compound	space group	case	method	remark	result
zinc-blende boron nitride	-	Hf interstitial, in the lowest form on its migration path	DFT-HSE06	not checked against measurements	relaxation volume at charge +4, Fermi level at the top of the valence band 24.4 Å3; relaxation volume of the defect with charge +4, electron chemical potential at the CBM 26.5 Å3
monoclinic HfO2	P21/c	Nb on Hf's site next to interstitial F, in its lowest form at each charge	DFT-HSE06	not checked against measurements	relaxation volume at charge +1, Fermi level at the top of the valence band -3.3 Å3; relaxation volume of the defect with charge +1, electron chemical potential at the CBM -3.2 Å3
diamond cubic elemental silicon	-	Bi at a substitutional site adjacent to C at a substitutional site, in its lowest form at each charge	DFT-HSE06	-	relaxation volume at charge -1, Fermi level at the top of the valence band -6.8 Å3; relaxation volume of the defect with charge -1, electron chemical potential at the CBM -3.9 Å3; dE_f/dε_∥ ((001) biaxial strain, tension positive, charge state -1, E$_{F}$ = E$_{VBM}$) 52 meV/%; lowest slope of formation energy vs. tensile strain among defect orientations, uniaxial stress along [110], charge -1, Fermi level at the valence band maximum -39 meV/%; max. dE_f/dε over orientations (uniaxial stress ∥ [110], tensile ε > 0, q = -1, E$_{F}$ = E$_{VBM}$) 88 meV/%
diamond-cubic germanium	Fd$\bar{3}$m, no. 227	Al at a substitutional site adjacent to Bi at a substitutional site, in its lowest form at each charge	DFT-HSE06	-	relaxation volume in charge state 0 17.6 Å3; rate of change of formation energy with (001) in-plane biaxial tensile strain at charge 0 -103 meV/%; dE_f/dε for uniaxial stress ∥ [110] (ε > 0 in tension, q = 0, min. over orientations) -53 meV/%; dE_f/dε for uniaxial stress ∥ [110] (ε > 0 in tension, q = 0, max. over orientations) -49 meV/%
3C-SiC	F-43m	vanadium (V, which isn't a vacancy) on Si's site, in its lowest form at each charge	DFT-r2SCAN	not checked against measurements	relaxation volume at charge -1, Fermi level at the top of the valence band 6.0 Å3; relaxation volume of the defect with charge -1, electron chemical potential at the CBM 6.4 Å3; dE_f/dε_∥ ((001) biaxial strain, tension positive, charge state -1, E$_{F}$ = E$_{VBM}$) -114 meV/%; strain coefficient of the formation energy for uniaxial stress along [110], tension positive, charge state q = -1, E$_{F}$ = VBM -61 meV/%
α-quartz germanium(IV) oxide	P3$_{1}$21, no. 152	N at the O position adjacent to Y at the Ge position, in its lowest form at each charge	DFT-r2SCAN	the pair may not be bound; not checked against measurements	relaxation volume at charge -2, Fermi level at the top of the valence band 8.3 Å3; relaxation volume of the defect with charge -2, electron chemical potential at the CBM -5.1 Å3; dE_f/dε_∥ ((001) biaxial strain, tension positive, charge state -2, E$_{F}$ = E$_{VBM}$) 4 meV/%; lowest slope of formation energy vs. tensile strain among defect orientations, uniaxial stress along [100], charge -2, Fermi level at the valence band maximum -14 meV/%; max. dE_f/dε over orientations (uniaxial stress ∥ [100], tensile ε > 0, q = -2, E$_{F}$ = E$_{VBM}$) 32 meV/%
alpha-quartz silicon(IV) oxide	-	Mg at the Si position adjacent to Mg at the Si position, in its lowest form at each charge	DD-r2SCAN	depends on the cell's size; not checked against measurements	relaxation volume at charge -1, Fermi level at the top of the valence band 28.9 Å3; relaxation volume of the defect with charge -1, electron chemical potential at the CBM 8.2 Å3
rutile tin(IV) oxide	-	Ta at the Sn position adjacent to a Sn vacancy, in the lowest form on its migration path	DFT-HSE06	not checked against measurements	relaxation volume at charge -3, Fermi level at the top of the valence band 8.0 Å3; relaxation volume of the defect with charge -3, electron chemical potential at the CBM -18.4 Å3
alpha-Al2O3	R-3c	Y on Al's site next to Zn on Al's site, in its lowest form at each charge	DFT-r2SCAN	not checked against measurements	relaxation volume at charge -1, Fermi level at the top of the valence band 19.3 Å3; relaxation volume of the defect with charge -1, electron chemical potential at the CBM 11.4 Å3; dE_f/dε_∥ ((001) biaxial strain, tension positive, charge state -1, E$_{F}$ = E$_{VBM}$) -643 meV/%; lowest slope of formation energy vs. tensile strain among defect orientations, uniaxial stress along [100], charge -1, Fermi level at the valence band maximum -247 meV/%; max. dE_f/dε over orientations (uniaxial stress ∥ [100], tensile ε > 0, q = -1, E$_{F}$ = E$_{VBM}$) -205 meV/%
zircon-type ZrSiO$_{4}$	-	Br interstitial, in the lowest form on its migration path	DFT-r2SCAN	a rival form or path lies close; not checked against measurements	relaxation volume at charge +1, Fermi level at the top of the valence band 15.2 Å3; relaxation volume of the defect with charge +1, electron chemical potential at the CBM 19.7 Å3
CuAu-I ordered In$_{0.5}$Ga$_{0.5}$As	P$\bar{4}$m2, no. 115	Sn at the In position adjacent to a Ga vacancy, an ordered alloy, in its lowest form at each charge	DFT-HSE06	not checked against measurements	relaxation volume at charge -2, Fermi level at the top of the valence band -14.7 Å3; relaxation volume of the defect with charge -2, electron chemical potential at the CBM -48.0 Å3; dE_f/dε_∥ ((001) biaxial strain, tension positive, charge state -2, E$_{F}$ = E$_{VBM}$) 95 meV/%; formation energy change per unit tensile strain under uniaxial stress along [100] (tetragonal axes), lowest value over orientations, q = -2, E$_{F}$ at the valence band maximum 45 meV/%; maximum strain derivative of the defect formation energy over orientations, uniaxial tension along [100] of the tetragonal cell, charge state -2, Fermi level at the VBM 48 meV/%
Al	Fm-3m	S on Al's site	DFT-PBEsol	this method missed its lab check	relaxation volume 4.4 Å3; (dE_f/dε_∥)_min over orientations, (111) biaxial strain, tension positive -45 meV/%; (dE_f/dε_∥)_max over orientations, (111) biaxial strain, tension positive -18 meV/%; dE_f/dε (uniaxial stress ∥ [100], tensile ε > 0) -7 meV/%